DFT results

| Formula | Space group | System | Method | Remark | Formation energy [eV/atom] |
|---|---|---|---|---|---|
| CoAgSn8 | C222 | - | optB86b-vdW | - | -0.06 |
| Al$_7$Cu$_4$Ir | Pmmm | - | r2SCAN meta-GGA | doubtful: it includes the strain energy of another functional's geometry | -0.21 |
| AlGa$_5$As$_6$ | Cm | - | TPSS | doubtful: it includes the strain energy of another functional's geometry | -0.35 |
| ordered KTa$_{0.5}$Nb$_{0.5}$O$_3$ | Pm | - | MACE-MPA-0 (machine-learned potential) | - | -2.71 |
| cubic barium metaplumbate | Pm$\bar{3}$m | - | SCAN | - | -1.92 |
| ordered Ta$_{0.4}$Nb$_{0.6}$N | R$\bar{3}$m | - | PET-OMat-S (machine-learned potential) | - | -0.92 |
| TaAlPb$_2$O$_6$ | P4/mmm | - | DFT-LDA | doubtful: it includes the strain energy of another functional's geometry | -2.61 |
| lanthanum scandate | I4/mcm | - | SevenNet-0 (machine-learned potential) | - | -3.52 |
| NiCo$_2$Rh | Pmm2 | - | vdW-DF-C09 | - | 0.04 |
| PtIrMo$_6$ | Pm$\bar{3}$ | - | GGA-PBEsol | - | -0.11 |
| Bi4O4TeSe | Cmmm | - | GGA-PBEsol | - | -1.01 |
| TiSnPb$_2$O$_6$ | I4/m | - | r2SCAN meta-GGA | - | -2.08 |
| ordered InAs$_{0.25}$Sb$_{0.75}$ | Cm | - | LAK | doubtful: it includes the strain energy of another functional's geometry | -0.32 |
| Sn$_2$Ag$_3$Ni$_3$ | P4mm | - | r2SCAN meta-GGA | doubtful: it includes the strain energy of another functional's geometry | 0.03 |
| CoCrSeTe | - | two-dimensional crystal | DFT-LDA | - | 0.00 |
| ordered AgBiS$_{1.5}$Te$_{1.5}$ | Cm | - | GGA-PBEsol | doubtful: it includes the strain energy of another functional's geometry | 0.01 |